Compound  System  Functional  Remark  Core-level Co 2p3/2 binding-energy shift (relative to the substrate's own line) [eV]  Initial-state part of the Co 2p3/2 shift (relative to the substrate's own line) [eV]  Final-state (screening) part of the Co 2p3/2 shift (relative to the substrate's own line) [eV]
adsorbate-free Co (0001) facet  surface Co atom (bonded to 9 Co, and to N of the adsorbate; 0.3 Å above the adsorbate-free surface's top heavy atom) beside intact adsorbed NEt3, surface coverage 1.19 nm⁻²  r2SCAN ΔSCF on r2SCAN+rVV10 geometries  its lab check passed, but had no case like this; about the mean of a spin-split line  -0.16  -0.23  0.07